Calculated properties

La4Bi2PTe (No. 10) | r²SCAN+rVV10 | elastic constant C44 50.9 GPa | elastic constant C55 50.5 GPa | elastic constant C66 36.8 GPa | elastic constant C15 -21.1 GPa | elastic constant C25 20.7 GPa | elastic constant C35 0.2 GPa
Cu2MgSnSe4 (Pmn21) | r²SCAN | unsigned quadrupole coupling constant (QCC) of Mg 0.328 MHz | highest ν_NQR(Mg) 0.095 MHz | zz component of the Sn electric-field-gradient tensor in its principal axis system 0.81 ×10²¹ V/m² | tin electric field gradient (EFG) asymmetry parameter 0.70
Mg2RuGe (No. 194) | r²SCAN | interband ε2 at 3 eV 8.4 | interband ε2 at 5 eV 8.0
ordered Ge0.5Si0.5 (No. 4) | r²SCAN | theoretical min. direct gap 0.78 eV